Calculated properties

compound	space group	system	functional	remark	result
Ni1 Si4 Ti3	No. 25	-	DFT-LDA	-	density of states N(E) averaged over approximately EF ± 0.2 eV 0.567 states/eV per atom
Co2Ni3Cu3	P4mm	-	SCAN	-	density of states N(E) averaged over approximately EF ± 0.2 eV 0.691 states/eV per atom; spin polarization near the Fermi level -59.28 %; maximum spin magnetic moment on a single atom 1.868 μ_B
Pd1 S6 Ta2	No. 12	-	DFT-LDA	-	density of states N(E) averaged over approximately EF ± 0.2 eV 0.150 states/eV per atom
Lu1 Nb1 O2 Se2	No. 115	under an applied pressure of 2 GPa	GGA-PBE	doubtful	density of states N(E) averaged over approximately EF ± 0.2 eV 0.270 states/eV per atom
N3 W4	No. 139	under an applied pressure of 8 GPa	GGA-PBE	-	density of states N(E) averaged over approximately EF ± 0.2 eV 0.690 states/eV per atom
C2 N3 Ti5	No. 139	+1% equibiaxial strain in (110), other strain components zero	GGA-PBEsol	-	density of states N(E) averaged over approximately EF ± 0.2 eV 0.342 states/eV per atom; E(ε) − E(0) 4.125 meV/atom; average of the two in-plane principal stresses (tension taken as positive) 6.945 GPa
Al6 Cu2 Ir1	No. 10	under an applied pressure of 8 GPa	DFT-LDA	-	density of states N(E) averaged over approximately EF ± 0.2 eV 0.313 states/eV per atom
As2 S2 Te1	No. 109	at the lattice parameters of Ga2S2Te	vdW-DF2	-	density of states N(E) averaged over approximately EF ± 0.2 eV 0.373 states/eV per atom
Mn2NiGaN	P4/mmm	+3.6% shear strain between [001] and [100]	DFT-LDA	-	density of states N(E) averaged over approximately EF ± 0.2 eV 0.582 states/eV per atom; spin polarization near the Fermi level -6.13 %; maximum spin magnetic moment on a single atom 1.401 μ_B; E(ε) − E(0) 3.115 meV/atom; shear stress 2.777 GPa
rock-salt scandium nitride	No. 225	-	DFT-LDA	-	density of states N(E) averaged over approximately EF ± 0.2 eV 0.035 states/eV per atom; G_VRH 172.2 GPa; Young's modulus (Voigt–Reuss–Hill average) 409.9 GPa; C11 445.8 GPa; C12 108.0 GPa; C44 174.4 GPa
Ag1 Cu1 Sn2	No. 99	-	PBE+SOC	-	density of states N(E) averaged over approximately EF ± 0.2 eV 0.443 states/eV per atom; Fermi velocity averaged over the Fermi surface 8.722 10⁵ m/s
C1 Si7	No. 215	-4.5% isotropic strain within the (001) plane	DFT-LDA	-	density of states N(E) averaged over approximately EF ± 0.2 eV 0.174 states/eV per atom; E(ε) − E(0) 46.29 meV/atom; average of the two in-plane principal stresses (tension taken as positive) -9.593 GPa